Simulation summary

formula	space group	system	method	remark	result	lab value
C₂InV	P3m1	+2% uniaxial strain along [0001], other dimensions held	DFT (PBE)	-	mean distance to the closest neighbouring atom 2.004 angstrom; minimum first-shell coordination distance d_min of C 1.833 angstrom; longest C bond length in the first coordination shell 2.238 angstrom	-
GaNbO₄	P4̄m2	-	DFT (PBE)	doubtful	harmonic average of the effective mass of holes over crystal directions 1.094 m_0	-
CuFe₂Ni₅	Pmmm	+1% biaxial strain in the (001) plane	DFT (PBE)	-	lattice parameter a 3.542 angstrom; b-axis lattice constant 3.616 angstrom; c-axis length 7.098 angstrom; volumetric mass density 8.560 g/cc; mean distance to the closest neighbouring atom 2.497 angstrom; minimum first-shell coordination distance d_min of Cu 2.522 angstrom	-
MgAlCH	P4/mmm	-	DFT (r2SCAN)	-	calculated energy gap 0.0 eV	-
Bi₂Mn₃Zr₃	R32	no spin	DFT (r2SCAN)	-	density of states within about 0.4 eV of the Fermi energy 1.010 states/eV per atom	-
ordered Cd₀.₅Hg₀.₅S₀.₅Se₀.₅	R3m	-	HSEsol	-	calculated minimum direct band gap 0.663 eV	-
In₂Te₄Zn	I4̄	-	PBEsol+D3(BJ)+SOC	-	calculated energy gap 0.5 eV	band gap = 1.4 eV (indirect, photoconductivity)
Si2GeO6	C2	-	HSE06@PBE	-	calculated minimum direct band gap 6.776 eV	-
Al₃AsP₂	P3m1	-0.8% biaxial strain in the (0001) plane	DFT (r2SCAN)	-	energy difference ΔE with respect to the unstrained lattice 1.669 meV per atom; average in-plane stress (tensile positive) -1.572 GPa	-
W3MoGeSi7	Cm	-	PET-OMat-S (machine-learned potential)	-	E_form -0.3 eV atom⁻¹	-
ordered PdNiGe₀.₅Si₁.₅	Pm	-	optB86b-vdW	-	density of states within about 0.2 eV of the Fermi energy 0.298 states/eV per atom	-
InP	-	-	DFT (PBE)	-	volumetric mass density 4.587 g/cc; mean distance to the closest neighbouring atom 2.578 angstrom; lattice parameter a 5.955 angstrom; mean bond length between the In site and its 4 nearest neighbours 2.578 angstrom	density = 4.8 g/cm³ (zincblende), a = 5.869 Å (zincblende, table headed low temperature)
CuPt-ordered InGaAs2	R3m	-	MACE-MPA-0 (machine-learned potential)	-	V/N 27 Å³/atom	-
N₄NbTiV₂	P3m1	-4.5% biaxial strain in the (0001) plane, other dimensions held	DFT (r2SCAN)	-	density of states within about 0.2 eV of the Fermi energy 0.417 states/eV per atom	-
Ag₂BaTe₄Zr	Cmm2	at 4 GPa	DFT (PBE)	-	harmonic average of the effective mass of holes over crystal directions 0.457 m_0	-
CoNiPt₂Si₄	Pm	at 1.5 GPa	MACE-MPA-0 (machine-learned potential)	-	V/N 13 Å³/atom	-
Cl₄GePb	R3̄m	-	DFT (PBE)	-	calculated energy gap 3.0 eV	-
ScNbSn4	F222	+3% biaxial strain in the (010) plane, other dimensions held	DFT (PBEsol)	-	mean distance to the closest neighbouring atom 2.986 angstrom; minimum first-shell coordination distance d_min of Sc 2.982 angstrom; longest Sc bond length in the first coordination shell 3.264 angstrom	-
Cu4InGa3O8	C2/m	-0.8% biaxial strain in the (001) plane	DFT-LDA	-	energy difference ΔE with respect to the unstrained lattice 1.338 meV per atom; average in-plane stress (tensile positive) -2.253 GPa	-
AlAsGaN	Pc	on the lattice of AlGaNP	DFT (PBE)	-	mean distance to the closest neighbouring atom 2.043 angstrom; mean bond length between the As site and its 4 nearest neighbours 2.341 angstrom	-
ordered VSe₁.₅Te₀.₅	P3m1	-	PBE+D3(BJ)	-	V/N 20 Å³/atom	-
BiTaC2	P3m1	-	PBE+D3(BJ)	-	V/N 17 Å³/atom	-
Fe2RuZn	Fm-3m	-	DFT (PBEsol)	-	V/N 12 Å³/atom	-
WSiC2	P3m1	-	DFT (PBEsol)	-	E_form 0.2 eV atom⁻¹	-
ordered In₀.₂₅Ga₀.₇₅Te	P3m1	-	PBE+D3(BJ)	doubtful: the gap is so narrow that the bands may be crossed or inverted	calculated minimum direct band gap 0.340 eV	-
CdTe	-	-	DFT (PBEsol)	-	calculated minimum direct band gap 0.671 eV	band gap = 1.49 eV (300 K)
YGa2	P6/mmm	-	DFT-LDA	-	density of states within about 0.2 eV of the Fermi energy 0.436 states/eV per atom; Fermi velocity averaged over the Fermi surface 6.101 10⁵ m/s	-
HfZr3O8	P-4m2	-	DFT (PBE)	-	average electron effective mass 0.88 m_0	-
N₅Nb₂Ta₂V	C2/m	-	LAK	doubtful: it includes the strain energy of another functional's geometry	E_form -0.9 eV atom⁻¹	-
Al₂GaSb₃	P3m1	-	DFT (PBEsol)	-	compression modulus 53 GPa	-
MoO₂	-	nanosheet	DFT (PBEsol)	-	ionization potential 6.6 eV	-
rock-salt NSc	Fm3̄m	+2.25% shear strain between [001] and [110]	PET-OMAD-S (machine-learned potential)	-	energy difference ΔE with respect to the unstrained lattice 2.960 meV per atom; shear stress τ 3.774 GPa	-